Calculated properties

With r²SCAN+rVV10, we obtain for the cobalt gallium tantalum sulfide CoGaTaS$_5$ (#1) a volume of 19.7 Å³/atom. With r²SCAN+rVV10, we obtain for YAg3PdO4 (Pnma) a volume of 14.6 Å³/atom. Calculations on Sr$_5$Bi$_6$NiO$_{12}$Br$_6$ (#38) with r²SCAN+rVV10 yield a volume of 20.3 Å³/atom. With r²SCAN, we obtain for the barium titanium arsenide BaTiAs$_2$ (#64) a volume of 30.1 Å³/atom. Calculations on LiAt (#186) with r²SCAN+rVV10 yield a volume of 35.4 Å³/atom. With r²SCAN+rVV10, we obtain for the sodium mercury arsenide NaHgAs (#189) a volume of 22.2 Å³/atom. With r²SCAN+rVV10, we obtain for WSb2Se5 (P3) a volume of 26.2 Å³/atom. Calculations on AlO(NO$_3$) (#4) with r²SCAN yield a volume of 15.3 Å³/atom.